DFT results

[LAK ΔSCF on r2SCAN geometries] a-Ga2O3, O atom (of those within 4 Å) whose 1s level changes most at interstitial H (charge -1) (remark: not checked against measurements; a learned potential made the glass; some sites aren't minima in HSE06; some sites include a lasting rearrangement of the glass; most sites probably have a lower form): 1-standard-deviation spread of the O 1s XPS chemical shift over 16 sites = 0.55 eV